Calculated properties

fcc gold, vanadium substitutional / r2SCAN (remark: a doubtful electronic state) / local moment on the solute: 2.5 μB / change in the total moment from the defect: 3.2 μB